DFT results

With DFT (PBE), we obtain for ordered In0.5Ga0.5P0.5Sb0.5(11-20) surface (space group P3m1) (8.5 Å film) an ionisation energy of 4.84 eV.
Calculations on a (010) slab of scandium copper indium oxide (ScCu2InO4) (space group C2/m) (4.9 Å film) with PBEsol+U yield an ionisation energy of 4.50 eV.
Calculations on Ga6P3Sb2As(100) surface (space group C2) (18.4 Å film) with DFT (PBEsol) yield an ionisation energy of 4.87 eV.
Calculations on a sheet of HfPt2SSe5 (space group Cm) (1 layer) with PBE+D3(BJ) (remark: doubtful) yield an ionisation energy of 5.39 eV.
With DFT (PBEsol), we obtain for Ge2SiN4(010) surface (space group P21/m) (6.1 Å film) an ionisation energy of 6.08 eV.
With r2SCAN meta-GGA, we obtain for an isolated sheet of ordered Sb2Te0.25S2.75 (remark: doubtful) an ionisation energy of 5.26 eV.
Calculations on Sr2PH(11-20) surface (space group P3m1) (4.4 Å film) with DFT (PBE) yield an ionisation energy of 3.19 eV.
With DFT (PBEsol), we obtain for HgCd2S2Te(11-20) surface (space group P3m1) (4.3 Å film) an ionisation energy of 5.58 eV.
Calculations on an isolated sheet of scandium(III) telluride (space group R-3m) (3 layers) with DFT-LDA yield an ionisation energy of 5.33 eV.
Calculations on a (110) slab of strontium calcium osmium hydride (SrCaOsH6) (space group F-43m) (5.2 Å film) with HSE06@PBE yield an ionisation energy of 4.64 eV.
With DFT (PBEsol), we obtain for LiSiNO(100) surface (space group Pca21) (5.2 Å film) an ionisation energy of 5.91 eV.
Calculations on a (100) slab of indium aluminum antimonide (InAl2Sb3) (space group Imm2) (4.4 Å film) with DFT (PBEsol) yield an ionisation energy of 5.04 eV.